AuMn2Hf3 (P4/mmm, #123) by r²SCAN => volume 18.2 Å^3/atom
Bi6Au2PtRh (P21/c, #14) by r2SCAN+rVV10 => volume 24.9 Å^3/atom
In7Mg2 (P-31m, #162) by r²SCAN => volume 25.0 Å^3/atom
Sn2Ga3Fe5 (Cmcm, #63) by r²SCAN => volume 15.3 Å^3/atom